{"compound": "TiI₄* on γ-TiAl(110) with Al termination", "method": "rev-vdW-DF2", "remark": "an adsorbed state has a lower form, perhaps behind a barrier", "shortest bond from adsorbate I to surface Al [Å]": 2.99, "longest Ti-I bond length within the adsorbate [Å]": 2.65}
{"compound": "TiN", "space_group": "Fm-3m", "system": "(601) surface, unreconstructed, vicinal to (100)", "method": "PBEsol", "remark": "not checked against measurements", "surface energy [J/m²]": 1.79}
{"compound": "surface reaction OSiO_ads → SiO_ads + O_ads on single-crystal Rh(211)", "method": "optB88-vdW//rev-vdW-DF2", "remark": "the same calculation in rev-vdW-DF2 missed its lab check", "activation barrier from the adsorbed reactant [eV]": 1.45}
{"compound": "gaseous W(CO)5(PH3)⁻", "system": "anion of: pentacarbonyl(phosphine)tungsten", "method": "ωB97M-V//ωB97X-D3(BJ)", "remark": "the ion is at best metastable", "ground-state spin multiplicity": 2}
{"compound": "gas-phase dissociative electron attachment e⁻ + SnCl2(NEt2) → SnCl(NEt2)⁻ + Cl", "method": "B2GP-PLYP-D3(BJ)//ωB97X-D3(BJ)", "remark": "not checked against measurements", "thermochemical threshold energy at 0 K [eV]": 1.33}
{"compound": "bare Cu(100)", "system": "ordered monolayer of the carboxylic acid C13H26O2 (R-COOH → RCOO* + ½ H2, R = dodecyl), 5.26 molecules per nm², 2 per cell", "method": "r2SCAN+rVV10 on rev-vdW-DF2 geometries", "remark": "this kind of calculation missed its lab check; such changes were mostly too negative", "change in work function on coating [eV]": -0.83}
{"compound": "AlH2(CH3) adsorbed on Al/Ni-terminated NiAl(110)", "method": "detailed balance with unit sticking on r2SCAN+rVV10//rev-vdW-DF2", "remark": "the same calculation in rev-vdW-DF2 missed its lab check on binding energies", "log10 of the desorption rate constant in s⁻¹ (200 °C)": -9.0, "log10 of the desorption rate constant in s⁻¹ (300 °C)": -4.5, "log10 of the desorption rate constant in s⁻¹ (400 °C)": -1.3}
{"compound": "Cl-substituted α-Al₂O₃(0001) (initially bare, 2.9 O replaced per nm², 2 Cl per replaced O)", "system": "removal of one surface atom as AlCl3(g), 1.37 nm² slab cell", "method": "RPBE//r2SCAN+rVV10", "remark": "not checked against measurements; an upper bound", "removal energy (at the easiest site found, with any ligands taken from the surface) [eV]": 3.26}
{"compound": "a-InGaZnO₄ (low density, 4.75 g/cc)", "system": "O atom (bonded to 2 In, 1 Ga and 1 Zn at 1.85 to 2.26 Å), sample 8, generated by quenching, no defect introduced", "method": "HSE06 on r2SCAN geometries", "remark": "such values missed their lab check; a learned potential made the glass", "quadrupole coupling C_Q of ¹⁷O [MHz]": 3.66}
{"compound": "MgO", "system": "substitutional N impurity at the O site (N_O), charge 0, spin 1/2, about D3d symmetry, nucleus: O with 6 Mg at 2.08 to 2.11 Å, 3.01 Å from the atom with the most spin, mean of 6 alike", "method": "DD-PBE0 on HSE06 geometries", "isotropic ¹⁷O hyperfine coupling a [MHz]": 1.70, "axial ¹⁷O hyperfine coupling b (A∥ = a + 2b) [MHz]": -0.11, "quadrupole coupling eQVzz/h of ¹⁷O [MHz]": 0.36, "net spin on the atom (in its Voronoi cell) [electrons]": -0.002}
{"compound": "isolated neutral O–Ti atom pair", "system": "lowest-energy state found, ratio of the interatomic potential to the unscreened nuclear repulsion", "method": "scalar-relativistic r2SCAN", "remark": "not checked against measurements", "screening function (0.4 Å apart)": 0.124, "screening function (0.45 Å apart)": 0.103, "screening function (0.5 Å apart)": 0.0844, "screening function (0.6 Å apart)": 0.0538}
{"compound": "isolated neutral Ne–Fe atom pair", "system": "lowest-energy state found, with respect to the isolated atoms", "method": "scalar-relativistic CCSD(T)", "remark": "not checked against measurements", "interaction energy (0.15 Å apart) [eV]": 9015.9, "interaction energy (0.2 Å apart) [eV]": 5120.6, "interaction energy (0.25 Å apart) [eV]": 3197.6, "interaction energy (0.3 Å apart) [eV]": 2152.4, "interaction energy (0.35 Å apart) [eV]": 1500.2, "interaction energy (0.4 Å apart) [eV]": 1030.2}